Computed values

[rev-vdW-DF2] clean RuAl(110), ordered monolayer of the phosphonic acid C6H7O3P (R-PO(OH)2 → RPO3H* + ½ H2, R = phenyl), 3.99 molecules per nm², 2 per cell (remark: r2SCAN+rVV10's magnetism here may be an artefact): mean number of bonds to the surface = 2 per molecule, mean bond length from the molecule's O to the surface's Al = 1.90 Å, mean bond length from the molecule's O to the surface's Ru = 2.23 Å